Task: estimate the r2SCAN+rVV10 shifted to the HSE06 gap result for C₁₃H₁₇BrO₅S (No. 4).
Answer: refractive index at long wavelengths 1.68, electronic permittivity 2.83, refractive index at 589 nm 1.71, birefringence at long wavelengths 0.124, birefringence at 589 nm 0.138 and Abbe number 35

Task: estimate the r2SCAN+rVV10 shifted to the HSE06 gap result for C₆H₁₈SSi₂ (No. 15).
Answer: refractive index at long wavelengths 1.62, electronic permittivity 2.64, refractive index at 589 nm 1.64, birefringence at long wavelengths 0.058, birefringence at 589 nm 0.063 and Abbe number 47

Q: What does r2SCAN shifted to the HSE06 gap with spin–orbit coupling give for Ca₄BiSbS (No. 107)?
A: The refractive index at long wavelengths is 3.00, the electronic permittivity is 8.99, the refractive index at 589 nm is 3.59, the birefringence at long wavelengths is 0.195, the birefringence at 589 nm is 0.080 and the onset of direct absorption at 1 per μm is 1.39 eV.

Task: estimate the r2SCAN+rVV10 shifted to the HSE06 gap result for Rb2CdZnCl6 (R-3).
Answer: refractive index at long wavelengths 1.79, electronic permittivity 3.21, refractive index at 589 nm 1.83, birefringence at long wavelengths 0.004, birefringence at 589 nm 0.004 and Abbe number 31

Task: estimate the r2SCAN shifted to the HSE06 gap with spin–orbit coupling result for K₂TlI₃ (No. 71).
Answer: refractive index at long wavelengths 1.96, electronic permittivity 3.84, refractive index at 589 nm 2.06, birefringence at long wavelengths 0.050, birefringence at 589 nm 0.088 and Abbe number 12

Q: What does r2SCAN+rVV10 shifted to the HSE06 gap give for NaPaS₃ (No. 148)?
A: The refractive index at long wavelengths is 2.34, the electronic permittivity is 5.48, the refractive index at 589 nm is 2.51, the birefringence at long wavelengths is 0.193, the birefringence at 589 nm is 0.262 and the Abbe number is 9.1.

Q: What does r2SCAN+rVV10 shifted to the HSE06 gap give for PbHgIn₂I₄ (No. 12)?
A: The refractive index at long wavelengths is 2.88, the electronic permittivity is 8.30, the refractive index at 589 nm is 3.54, the birefringence at long wavelengths is 0.365, the birefringence at 589 nm is 0.887 and the onset of direct absorption at 1 per μm is 1.90 eV.

Q: What does r2SCAN shifted to the HSE06 gap give for YSiS₃ (No. 14)?
A: The refractive index at long wavelengths is 2.48, the electronic permittivity is 6.16, the refractive index at 589 nm is 2.61, the birefringence at long wavelengths is 0.019, the birefringence at 589 nm is 0.018 and the Abbe number is 15.

Q: What does r2SCAN+U shifted to the HSE06 gap give for NbVMoO₆ (No. 15)?
A: The refractive index at long wavelengths is 2.79, the electronic permittivity is 7.77, the refractive index at 589 nm is 2.98, the birefringence at long wavelengths is 0.335, the birefringence at 589 nm is 0.693 and the onset of direct absorption at 1 per μm is 1.20 eV.

Q: What does r2SCAN shifted to the HSE06 gap give for K6U2Mo4O21 (P-1)?
A: The refractive index at long wavelengths is 1.79, the electronic permittivity is 3.20, the refractive index at 589 nm is 1.83, the birefringence at long wavelengths is 0.043, the birefringence at 589 nm is 0.051 and the Abbe number is 29.

Q: What does r2SCAN+rVV10 shifted to the HSE06 gap give for Ba₂SbI (No. 166)?
A: The refractive index at long wavelengths is 2.49, the electronic permittivity is 6.19, the refractive index at 589 nm is 2.84, the birefringence at long wavelengths is 0.031, the birefringence at 589 nm is 0.013 and the onset of direct absorption at 1 per μm is 1.61 eV.

Q: What does r2SCAN shifted to the HSE06 gap give for K₂TlPaF₈ (No. 119)?
A: The refractive index at long wavelengths is 1.59, the electronic permittivity is 2.54, the refractive index at 589 nm is 1.62, the birefringence at long wavelengths is 0.014, the birefringence at 589 nm is 0.018 and the Abbe number is 35.

Task: estimate the r2SCAN+rVV10 shifted to the HSE06 gap result for Na2BiAsTe4 (P2/m).
Answer: refractive index at long wavelengths 3.91, electronic permittivity 15.3, refractive index at 589 nm 5.33, birefringence at long wavelengths 0.611, birefringence at 589 nm 1.266 and onset of direct absorption at 1 per μm 1.55 eV

Q: What does r2SCAN+U shifted to the HSE06 gap give for SnMoF6 (P-1)?
A: The refractive index at long wavelengths is 1.74, the electronic permittivity is 3.02, the refractive index at 589 nm is 1.82, the birefringence at long wavelengths is 0.076, the birefringence at 589 nm is 0.171 and the onset of direct absorption at 1 per μm is 2.27 eV.

Task: estimate the r2SCAN shifted to the HSE06 gap result for YVO₄ (No. 125).
Answer: refractive index at long wavelengths 2.20, electronic permittivity 4.83, refractive index at 589 nm 2.27, birefringence at long wavelengths 0.148, birefringence at 589 nm 0.163 and Abbe number 23
When YVO4 (tetragonal, I41/amd) is measured, the refractive index is 2.1 (single crystal, average index) and the size of the birefringence is 0.23 (single crystal, at 589 nm).

Q: What does r2SCAN+rVV10 shifted to the HSE06 gap give for BaSrNI (No. 166)?
A: The refractive index at long wavelengths is 2.27, the electronic permittivity is 5.15, the refractive index at 589 nm is 2.44, the birefringence at long wavelengths is 0.032, the birefringence at 589 nm is 0.036 and the onset of direct absorption at 1 per μm is 2.55 eV.

Task: estimate the r2SCAN shifted to the HSE06 gap result for ThZr2F12 (C2/m).
Answer: refractive index at long wavelengths 1.56, electronic permittivity 2.44, refractive index at 589 nm 1.57, birefringence at long wavelengths 0.011, birefringence at 589 nm 0.011 and Abbe number 78

Q: What does r2SCAN shifted to the HSE06 gap give for CuSeO₄ (No. 20)?
A: The refractive index at long wavelengths is 1.77, the electronic permittivity is 3.14, the refractive index at 589 nm is 1.81, the birefringence at long wavelengths is 0.083, the birefringence at 589 nm is 0.095 and the Abbe number is 28.

Task: estimate the r2SCAN shifted to the HSE06 gap with spin–orbit coupling result for palmierite (K₂Pb(SO₄)₂).
Answer: refractive index at long wavelengths 1.73, electronic permittivity 2.98, refractive index at 589 nm 1.75, birefringence at long wavelengths 0.002, birefringence at 589 nm 0.004 and Abbe number 47
When K2Pb(SO4)2 (R-3m) is measured, the refractive index is 1.712 (palmierite, at 589 nm).

Q: What does r2SCAN+U shifted to the HSE06 gap give for Cs₃Rb₃NiF₈ (No. 166)?
A: The refractive index at long wavelengths is 1.47, the electronic permittivity is 2.17, the refractive index at 589 nm is 1.48, the birefringence at long wavelengths is 0.001, the birefringence at 589 nm is 0.001 and the Abbe number is 72.

Task: estimate the r2SCAN shifted to the HSE06 gap result for Ba6O5Se (C2/m).
Answer: refractive index at long wavelengths 2.01, electronic permittivity 4.03, refractive index at 589 nm 2.07, birefringence at long wavelengths 0.010, birefringence at 589 nm 0.013 and Abbe number 19

Task: estimate the r2SCAN+rVV10 shifted to the HSE06 gap result for AgPb₂Cl₅ (No. 15).
Answer: refractive index at long wavelengths 2.13, electronic permittivity 4.55, refractive index at 589 nm 2.21, birefringence at long wavelengths 0.054, birefringence at 589 nm 0.064 and Abbe number 22

Q: What does r2SCAN+U shifted to the HSE06 gap give for Ag₂NiGaF₇ weberite?
A: The refractive index at long wavelengths is 1.58, the electronic permittivity is 2.50, the refractive index at 589 nm is 1.59, the birefringence at long wavelengths is 0.004, the birefringence at 589 nm is 0.004 and the Abbe number is 59.

Task: estimate the r2SCAN shifted to the HSE06 gap result for ErScO₂Te (No. 11).
Answer: refractive index at long wavelengths 2.45, electronic permittivity 5.98, refractive index at 589 nm 2.59, birefringence at long wavelengths 0.156, birefringence at 589 nm 0.207 and onset of direct absorption at 1 per μm 3.19 eV

Task: estimate the r2SCAN+rVV10 shifted to the HSE06 gap result for Rb₂LiPbBr₅ (No. 36).
Answer: refractive index at long wavelengths 1.86, electronic permittivity 3.47, refractive index at 589 nm 1.92, birefringence at long wavelengths 0.045, birefringence at 589 nm 0.053 and Abbe number 21

Task: estimate the r2SCAN+rVV10 shifted to the HSE06 gap result for Cs₂LiBi (No. 63).
Answer: refractive index at long wavelengths 2.61, electronic permittivity 6.81, refractive index at 589 nm 3.83, birefringence at long wavelengths 0.101, birefringence at 589 nm 0.680 and onset of direct absorption at 1 per μm 1.45 eV

Task: estimate the r2SCAN shifted to the HSE06 gap result for Ba₃Tm₂O₅F₂ (No. 139).
Answer: refractive index at long wavelengths 1.82, electronic permittivity 3.33, refractive index at 589 nm 1.85, birefringence at long wavelengths 0.011, birefringence at 589 nm 0.012 and Abbe number 43

Task: estimate the r2SCAN+rVV10 shifted to the HSE06 gap result for Ba₄AsTe₂Cl (No. 10).
Answer: refractive index at long wavelengths 2.43, electronic permittivity 5.91, refractive index at 589 nm 2.65, birefringence at long wavelengths 0.058, birefringence at 589 nm 0.237 and onset of direct absorption at 1 per μm 1.33 eV

Q: What does r2SCAN shifted to the HSE06 gap give for YNbPt₂Sn₂ (No. 31)?
A: The refractive index at long wavelengths is 4.16, the electronic permittivity is 17.3, the refractive index at 589 nm is 5.55, the birefringence at long wavelengths is 0.014, the birefringence at 589 nm is 0.409 and the onset of direct absorption at 1 per μm is 1.57 eV.

Task: estimate the r2SCAN shifted to the HSE06 gap result for Si₃As₄ (No. 215).
Answer: refractive index at long wavelengths 3.62, electronic permittivity 13.1, refractive index at 589 nm 4.23, onset of direct absorption at 1 per μm 1.25 eV, computed onset above band gap 0.32 eV and onset of direct absorption at 10 per μm 1.95 eV

Task: estimate the r2SCAN+rVV10 shifted to the HSE06 gap result for BaCaMgSe₃ (No. 63).
Answer: refractive index at long wavelengths 2.24, electronic permittivity 5.01, refractive index at 589 nm 2.35, birefringence at long wavelengths 0.012, birefringence at 589 nm 0.012 and Abbe number 15

Task: estimate the r2SCAN shifted to the HSE06 gap result for AgGaAl₄S₈ (No. 111).
Answer: refractive index at long wavelengths 2.20, electronic permittivity 4.85, refractive index at 589 nm 2.28, birefringence at long wavelengths 0.042, birefringence at 589 nm 0.049 and Abbe number 21